Calculated properties

Q: What does transition-state theory on r²SCAN+rVV10 give for trimethylgallium adsorbed on a full inhibitor layer of (dimethylamino)trimethylsilane (bound by SiMe3(NMe2) + H* → SiC3H9* + C2H7N; 2.5 per nm²), less one molecule per cell, on amorphous HfO2 with 6.7×10¹⁴ OH/cm² (1.19 nm² cell, gas at 10 Pa) (remark: not checked against measurements; one patch of a glass that a learned potential made; with estimated vibrations)?
A: The log10 of the equilibrium fractional coverage by the intact molecule at 250 °C, ignoring reactions is -4.9.

Task: estimate the r²SCAN+rVV10 result for MoOCl4 adsorbed on α-cristobalite SiO2(101) with 4.9 OCH3 per nm² (1.63 nm² cell) (remark: not checked against measurements).
Answer: molecular ΔE_ads (negative for binding) -0.73 eV

Task: estimate the rev-vdW-DF2//r²SCAN+rVV10 result for the reaction [C5H7N2]* + Ru(tmm)(CO)3 → [C5H7N2]Ru(tmm)(CO)2* + CO (Ru(tmm)(CO)3 = tricarbonyl(trimethylenemethane)ruthenium) at a full inhibitor layer of 1,3-dimethylimidazol-2-ylidene (bound by IMe → C5H7N2* + ½ H2; 3.4 per nm²), less one molecule per cell, on clean TiN(100) (1.78 nm² cell) (remark: not checked against measurements; from a constrained structure, not a true saddle).
Answer: transition-state energy referenced to the reactants at infinite separation 3.17 eV and ΔE‡ (from the adsorbed state) 3.71 eV